First-principles data

When the HgCaI2 (11-20) surface (R-3m) (15.4 Å film) is calculated with N12, the valence band maximum below the vacuum level is 5.56 eV.
We ran MGGAC on SnAlCu6 (P-6m2) and found that its calculated band-gap energy is 0.00 eV.
We ran v2-sregTM on a two-dimensional structure of VSb3Se8 (R-3m) (2 layers) and found that its electron work function is 5.56 eV.
When V5W3Sn (Imm2) is calculated with PET-OMAD-S (machine-learned potential), the E_f is 0.02 eV per atom.
When a Cl substitutional on Se (site 2 of 9) in a sheet of Sn4HfSSe9 (1 in 18) is calculated with SevenNet-0 (machine-learned potential), the energy of substitution is -1.00 eV.
When the Ag7Pt3 (110) surface (Pmm2) (9.2 Å film) is calculated with HSE12s, the calculated band-gap energy is 0.00 eV.
When Pd substituting for Ir in Y2IrNiAl (Imm2) (25% Pd) is calculated with r2SCAN meta-GGA, the DOS near E_F (about ±0.4 eV) is 0.696 states/eV per atom.
We ran HISS on NiPt2Cr (P4/mmm) and found that its DOS near E_F (about ±0.4 eV) is 0.473 states/eV per atom, its spin polarization ratio near the Fermi energy is 20.30 % and its maximum spin magnetic moment on a single atom is 3.614 Bohr magnetons.
We ran DFT (PBEsol) on SnPb4S3Se2 (Imm2) and found that its E_f is -0.52 eV per atom.
When the (010) surface of MgGa2GeO6 (C2/c) (10.4 Å film) is calculated with r2SCAN meta-GGA, the γ_surf is 1.28 J m⁻².
When Hf substituting for Ta (site 1 of 2) in Ta4W5Mo (P4/mmm) (1 in 16) is calculated with rev-vdW-DF2 (remark: doubtful: it includes the strain energy of another functional's geometry), the energy of substitution is 0.63 eV.
When a Co substitutional on Rh in In3PdRh2Mg3 (P-62m) (1 in 6) is calculated with r2SCAN+rVV10, the energy of substitution is 1.67 eV.